Calculated properties

MgTiRhAl (F-43m) by PET-OMat-S+D3(BJ) (machine-learned potential) -> shear modulus (Hill average) 68.86 GPa, Young's modulus (Hill average) 177.4 GPa, elastic constant C11 185.3 GPa, elastic constant C12 116.5 GPa, elastic constant C44 109.2 GPa, Poisson's ratio (Hill average) 0.288
LuIn2Al (P4/mmm) by PBEsol -> computed band gap 0.0 eV
GaGeO3 (P-31m) by PBEsol -> mean electron effective mass 0.27 electron masses
monoclinic ordered Cs0.5K0.5InO (Cm, #8), shear strain of +2.4% between the [001] and [010] directions by HSE06 -> lowest optical phonon at the zone centre (negative if imaginary) 50.26 cm⁻¹